- the product complex of the gas-phase silylation Cu(dmap)2 + SiH4 → Cu(SiH3)(dmap) + Hdmap, doublet; Hdmap: 1-dimethylamino-2-propanol, dmap: 1-dimethylamino-2-propoxide: PBE0-D3(BJ)//ωB97X-D3(BJ) (remark: not checked against measurements) ΔH_298 with respect to the isolated reactants 13.0 kJ mol⁻¹
- PCl3 adsorbed on amorphous HfO2 with 6.7 OH per nm², coverage 0.84 per nm², intact: r²SCAN+rVV10 (remark: one small patch, and a learned potential made the glass) substrate deformation energy E_def,sub 0.04 eV, adsorbate strain energy (distortion/interaction analysis) 0.05 eV, interaction energy of adsorbate and substrate frozen in their adsorbed geometries -0.89 eV, change in nonlocal dispersion energy on adsorption -0.44 eV, ΔZPE of adsorption 0.01 eV, highest harmonic vibrational frequency of the adsorbate 488 cm⁻¹
- transition state of the gas-phase reaction HfCpCl3 + Si(OH)(CH3)(OSiH3)2 → Hf(OSi(CH3)(OSiH3)2)Cl3 + CpH, singlet path; second reactant: a molecular model of a silanol beside a methyl; surface modeled: a low-k organosilicate: ωB97X-D3(BJ) (remark: another of the model's groups binds in the highest saddle, which may lie too low) incipient H–C bond distance 1.40 angstrom, Mayer bond order of the forming H-C bond 0.49
- clean wz-ZnO(10-10) surface, surface O atom (bonded to 3 Zn, and to Mo of the adsorbate; 0.1 Å above the adsorbate-free surface's top heavy atom; O-Zn 2.00 to 2.10 Å, O-adsorbate Mo 2.10 Å) beside the adsorbed product of the step MoO2Cl2 → MoO2Cl* + Cl*, θ = 0.75 nm⁻²: r²SCAN ΔSCF on r²SCAN+rVV10 geometries (remark: its lab check passed, but had no case like this; the product may have lower forms) O 1s core-electron binding energy (CEBE) from the adsorbate-free substrate's vacuum level on a scale anchored to one measured line 535.82 eV, O 1s core-level shift with respect to the substrate line 0.35 eV, initial-state O 1s chemical shift referenced to the substrate signal 0.48 eV, relaxation contribution to the O 1s chemical shift with respect to the substrate peak -0.13 eV
- hafnium zirconate (Pc, no. 7), Ga_Hf–H_i complex, polar orthorhombic phase, Hf and Zr in alternate (001) planes, charge -2, C1 symmetry, local vibrational mode: the 3rd highest of 3: r²SCAN (remark: the structure may be metastable in r2SCAN) mode frequency (harmonic) 1118 cm⁻¹, harmonic frequency with the defect's H replaced by D 841 cm⁻¹
- amorphous TiO2 with 4.1 OH per nm², reaction [C6H6N]* + MoCl5 → Cl* + [C6H6N]MoCl4 at a full inhibitor layer of aniline (bound by aniline + OH* → C6H6N* + H2O; 2.7 per nm²), 1.46 nm² cell, gas at 10 Pa: transition-state theory on r²SCAN+rVV10 (remark: not checked against measurements; from a constrained structure, not a true saddle; one patch of a glass that a learned potential made; the products lie above the transition state; with estimated vibrations) log10 of the probability of reaction per gas-surface collision at 400 °C 0.0
- SO2 adsorbed on the clean Rh(111) surface, adsorbed as the whole molecule, 1.01 per square nanometre: r²SCAN+rVV10 (remark: this method missed its lab check) binding energy to the surface (negative if bound) -2.31 eV
- gaseous PMe2(OSiMe3), name: dimethyl(trimethylsiloxy)phosphine: binary-encounter-Bethe (BEB) theory on Hartree-Fock orbitals with an ωB97M-V threshold (remark: not checked against measurements) σ_ion (total, electron impact, 10 eV) 0.400 Å², σ_ion (total, electron impact, 12 eV) 0.957 Å², σ_ion (total, electron impact, 15 eV) 2.51 Å², σ_ion (total, electron impact, 20 eV) 7.49 Å², σ_ion (total, electron impact, 30 eV) 14.8 Å², σ_ion (total, electron impact, 50 eV) 20.8 Å²
- polar orthorhombic (Pca21) Hf0.5Zr0.5O2 with Te on 6.25% of the cation sites, stress-free, one quasi-random Hf15Zr15Te2O64 cell, uniform polarization reversal with the polar and spacer layers swapping roles: PBEsol (remark: not checked against measurements; another path to the same state is lower) energy barrier to polarisation reversal, ΔE_b 95.4 meV per formula unit
- the gas-phase reaction [Zn(acac)2]2 → 2 Zn(acac)2, acac: acetylacetonato: ωB97M-V//PBE0-D3(BJ) (remark: not checked against measurements; the dimer is a loose pair) heat of dissociation at 298 K 60.1 kJ mol⁻¹, ΔG (298 K, 1 bar) 0.0 kJ mol⁻¹, ΔG (500 K, 1 bar) -43 kJ mol⁻¹, ΔG (700 K, 1 bar) -86 kJ mol⁻¹
- Hf(NMe2)4 adsorbed on bare hexagonal La2O3(0001), adsorbed as the whole molecule, 0.83 per square nanometre: RPBE-D3//r²SCAN+rVV10 (remark: not checked against measurements) binding energy to the surface (negative if bound) -2.04 eV
- diplatinum silicide(110) surface (I4/mmm, no. 139), outer planes as cut: Si/Pt2/Si/Pt2 at depths of 0.0/1.4/2.8/4.2 Å, axes: 4.0 × 4.0 × 6.0 Å: RPBE//rev-vdW-DF2 (remark: not checked against measurements) work function Φ 4.4 eV; vs observed: Pt2Si (I4/mmm): work function 5.6 eV (approximate mid-value of reported values)
- otherwise bare Si(001)-(2×1), reaction GeH3* → GeH2* + H* (decomposition of an adsorbed fragment; the group's H moves to a surface Si atom that is bonded to its site, and its Ge atom bonds to a surface Si atom that is bonded to its site) at neighbouring atoms of two dimers in one row (Si-GeH3 and Si-H), A = 2.36 nm² per surface cell: transition-state theory on RPBE//r²SCAN+rVV10 (remark: r2SCAN+rVV10 missed its lab check on barriers; a state with two lone dangling bonds may have a lower, spin-polarized form; the path was followed in a higher electronic state) log10(k/s⁻¹) at 400 °C 9.3, log10(k/s⁻¹) at 600 °C 10.0, log10(k/s⁻¹) at 800 °C 10.4, log10(k/s⁻¹) at 1000 °C 10.7
- a-InGaZnO4 at a low density of 4.75 g/cm³, In atom (bonded to 5 O; to 6 O without the defect; 2.94 Å from the defect) at interstitial H (charge -1; as a hydroxyl; nearest metals Zn at 2.4 Å, In at 2.7 Å, In at 2.8 Å, Zn at 2.9 Å and In at 2.9 Å): r²SCAN (remark: not checked against measurements; a learned potential made the glass; metals trap two of the electrons, and in HSE06 such forms are almost never as stable as charge +1; includes a lasting rearrangement of the glass; without the cell's charged background, about 0.2 eV higher per unit of positive charge; with the core hole its sign may differ) initial-state In 1s core-level binding energy shift relative to the In average in the defect-free film 0.10 eV, initial-state chemical shift of the In 1s XPS binding energy from the same atom's defect-free value 0.48 eV
- H-covered silicon (001) surface with 2×1 periodicity, apart from the reaction site, containing one subsurface Sb atom just under the reaction site, reaction Cl* + H* → HCl(g) (recombinative desorption) at neighbouring atoms of two dimers in one row (Si-Cl and Si-H), A = 2.36 nm² per surface cell: r²SCAN+rVV10 (remark: not checked against measurements) surface reaction energy excluding product desorption 1.97 eV
- the gas-phase reaction CH3CH2CH2N(CH3)CH3 → HN(CH3)2 + CH3CHCH2: optB88-vdW//PBE0-D3(BJ) (remark: not checked against measurements) 298 K enthalpy of reaction 72.2 kJ mol⁻¹
- amorphous 1:3:2 indium-gallium-zinc oxide, O atom (neighbours Ga at 1.85 Å (which has 4 O), Ga at 1.86 Å (4 O), In at 2.15 Å (5 O)), defect-free quenched configuration #3, spectral broadening 1 eV, measured ZnO peak used as the energy calibration standard: r²SCAN with a full core hole (remark: not checked against measurements; a learned potential made the glass) oxygen K-edge photoabsorption cross section at peak 1 of 2 1.08 Mb, O K-edge XAS peak cross-section (peak 2 of 2) 1.02 Mb
- amorphous In-Ga-Zn oxide (In:Ga:Zn = 1:2:1), Zn atom (neighbours O at 1.92, 1.93, 1.94 and 1.99 Å; nearest metal Ga at 3.01 Å; 4.82 Å from the defect) at an O vacancy (charge +1; the missing O was bonded to 2 Ga and 1 Zn; nearest metals Zn at 1.8 Å, Ga at 1.9 Å, Ga at 2.3 Å, Ga at 2.9 Å and Ga at 3.6 Å): LAK on r²SCAN geometries (remark: not checked against measurements; a learned potential made the glass; the isotropic part lacks core polarization; this form is never the stable one in HSE06) isotropic ⁶⁷Zn hyperfine coupling constant 11.2 MHz, ⁶⁷Zn hyperfine tensor eigenvalue closest to zero 10.0 MHz, ⁶⁷Zn hyperfine principal value (intermediate in magnitude) 10.6 MHz, ⁶⁷Zn hyperfine principal value (largest in magnitude) 13.1 MHz
- 5-layer stack of BN in Ab Bc Cb Ac Cb stacking, site letters run upward through the stack, cations lowercase and anions uppercase: HSE06 on r²SCAN+rVV10 geometries (remark: not checked against measurements) valence-band maximum (VBM) at K vs. vacuum above the slab -6.514 eV, layer-resolved VBM weight (layer 1, numbered bottom to top) 100 %, layer-resolved VBM weight (layer 2, numbered bottom to top) 0.00 %, layer-resolved VBM weight (layer 3, numbered bottom to top) 0.00 %, layer-resolved VBM weight (layer 4, numbered bottom to top) 0.00 %, layer-resolved VBM weight (layer 5, numbered bottom to top) 0.00 %
- bare InAs(110), etch step HBr(g) → Br (on 1 In) + H (on 1 As) (HBr splitting its H-Br bond, starting over In and As), 1.57 nm² cell: transition-state theory on rev-vdW-DF2//r²SCAN+rVV10 (remark: not checked against measurements) log10 of the rate of passing over the activation barrier in s⁻¹ per available site, gas reactant at 1 Torr, 250 °C 3.9, log10 of the rate of passing over the activation barrier in s⁻¹ per available site, gas reactant at 1 Torr, 600 °C 3.5, log10 of the rate constant (s⁻¹) from the adsorbed state at 25 °C 9.6, log10 of the rate constant (s⁻¹) from the adsorbed state at 250 °C 10.5, log10 of the rate constant (s⁻¹) from the adsorbed state at 600 °C 10.9
- gas-phase ligand-exchange reaction SiHCl3 + AlH3 → SiH2Cl2 + AlH2Cl: transition-state theory with Eckart tunneling on ωB97M-V//ωB97X-D3(BJ) (remark: not checked against measurements; overstated, as the saddle lies below the reactants) decadic logarithm of the reaction rate constant in cm³ per molecule per second at 100 °C in the high-pressure limit -14.5, decadic logarithm of the reaction rate constant in cm³ per molecule per second at 200 °C in the high-pressure limit -14.3, decadic logarithm of the reaction rate constant in cm³ per molecule per second at 300 °C in the high-pressure limit -14.1, decadic logarithm of the reaction rate constant in cm³ per molecule per second at 400 °C in the high-pressure limit -14.0
- gas-phase electron–GeOF2 collision process yielding the GeOF⁺ fragment ion, a neutral F atom and 2 free electrons: B2GP-PLYP-D3(BJ)//ωB97X-D3(BJ) (remark: not checked against measurements) reaction threshold energy from thermochemistry at 0 K 14.71 eV
- the gas-phase reaction Co(C2H4)(CO)2(NO) → Co(CO)2(NO) + C2H4: PBE0-D3(BJ) reactant Co-C distance to the leaving group 2.135 angstrom, total bond order to the leaving ligand (Wiberg-Mayer analysis) 0.57, total Bader charge of the departing ligand in the reactant complex -0.03 e, D_e (frozen fragment geometries) 144 kJ mol⁻¹
- monoclinic zirconium(IV) oxide, Cl_O–H_i complex, lowest formation energy configuration for each q: HSE06 (remark: the supercell may bias an open shell's anisotropy; not checked against measurements) lowest eigenvalue of the elastic dipole tensor in charge state -1, with the Fermi level at the VBM (positive for lattice expansion) 2.9 eV, intermediate principal value of the force dipole tensor (elastic dipole, positive for dilation of the crystal) in the -1 charge state, E_F at the valence band top 11.8 eV, highest principal component of the elastic dipole tensor, P_max (charge state -1, Fermi level at the valence band maximum, positive for expansion of the host) 17.4 eV
- elemental potassium (Im-3m, no. 229): RPBE + Boltzmann transport with electron-phonon scattering resistivity due to electron-phonon scattering at 295 K 7.56 uOhm cm, phonon-limited electron mean free path at 295 K, calculated as ρλ divided by the phonon-limited resistivity 31.3 nm
- perovskite-structured SrSnO3, coherent (110) layer, biaxial misfit strain u_m = +2%, Pnma phase: HSE06 on r²SCAN+rVV10 geometries (remark: not checked against measurements) computed bandgap energy 3.4 eV
- H-precovered Si0.75Ge0.25(001)-(2×1), reaction site excepted, under −1.0% epitaxial strain to match Si, reaction Ge2H6(g) → GeH3* + GeH3* (dissociative adsorption; GeH3 goes to the Ge atom and GeH3 to the Si atom) at the two atoms of one dimer (bare Si and bare Ge), A = 2.36 nm² per surface cell: HSE06-D3(BJ)//r²SCAN+rVV10 (remark: r2SCAN+rVV10 missed its lab check on barriers; one random arrangement of the alloy) activation energy with respect to the adsorbed reactant 0.87 eV, TS energy vs. separated reactants 0.08 eV, overall activation energy, largest rise from any state to a later one 0.87 eV
- low quartz (silicon(IV) oxide), B_Si–H_i complex, charge -1, spin 1/2, about C1 symmetry, nucleus: O with 2 Si at 1.61 Å, 2.43 Å from the atom with the most spin: r²SCAN on HSE06 geometries (remark: this charge is never the stable one; in a test radical the isotropic part was over 25% off the all-electron value) a_iso(¹⁷O) -14.6 MHz, ¹⁷O anisotropic hfi parameter (A∥ − a)/2 -4.01 MHz
- amorphous 2:2:1 indium-gallium-zinc oxide, In atom (bonded to 6 O at 2.07 to 2.57 Å), quenched, defect-free, sample ID 1: r²SCAN with semicore states (remark: such values missed their lab check, which had only other elements; a learned potential made the glass) ¹¹⁵In nuclear quadrupole coupling constant (C_Q) 227 MHz
- gaseous C2H⁺, triplet, cation of: ethynyl radical: ωB97M-V//ωB97X-D3(BJ) (remark: the singlet is spin-contaminated, so the true gap is probably about twice this) singlet–triplet electronic energy gap (E_S − E_T) 0.51 eV
- the reaction MoO2I2* + B* → MoO2I* + BI* on Mo(110): r²SCAN+rVV10//rev-vdW-DF2 (remark: this method puts whole depositions too far uphill; a bond is so stretched that an adsorbate may be little more than its pieces) reaction energy with each species adsorbed separately 0.80 eV
- amorphous 5:1:3 indium-gallium-zinc oxide, O atom (bonded to 3 In; 2.59 Å from the defect) at interstitial H (charge -1; as H on metal; nearest metals In at 1.8 Å, Zn at 1.9 Å, In at 2.7 Å, Zn at 2.8 Å and Zn at 3.6 Å): r²SCAN (remark: not checked against measurements; a learned potential made the glass; usually not the lowest form at this charge; without the cell's charged background, about 0.2 eV higher per unit of positive charge; with the core hole its sign may differ) initial-state O 1s core-level binding energy shift relative to the O average in the defect-free film -0.57 eV, initial-state chemical shift of the O 1s XPS binding energy from the same atom's defect-free value -0.30 eV